{"formula": "Y2Pt3NiGe4", "sg": "C222", "case": "Gd substituting for Y, 1 in 6", "xc": "DFT-PBEsol", "mean dopant-site bond length (CN = 16) [Å]": 3.239, "relative change in volume per atom [%]": 0.643}
{"formula": "Ag4GaSn3Sr2", "sg": "C222, orthorhombic", "case": "substitutional Na on the Sr site, site fraction 1/6", "xc": "DFT-r2SCAN", "mean dopant-site bond length (CN = 16) [Å]": 3.605}